Simulation summary

NaLa2CuS4 in Cmcm / hybrid DFT (HSE06) / calculated band-gap energy 2.01 eV
KRhF4 in C2/c / hybrid DFT (HSE06) / calculated band-gap energy 3.20 eV
Nd(NO3)(SO4)·3H2O in P21/m / hybrid DFT (HSE06) (remark: 4f levels left out) / calculated band-gap energy 5.28 eV
AuPS2 in Cm / hybrid DFT (HSE06) / calculated band-gap energy 0.99 eV
AgTaF6 (silver hexafluorotantalate) in C2/m / hybrid DFT (HSE06) / calculated band-gap energy 5.46 eV
PdAu3Sn4 in P2/c / DFT (r2SCAN) / calculated band-gap energy 0.00 eV
SrRh3Ge2 in Imma / DFT (r2SCAN) / calculated band-gap energy 0.00 eV
Ag2MnCl6 in R-3 / hybrid DFT (HSE06) / calculated band-gap energy 1.34 eV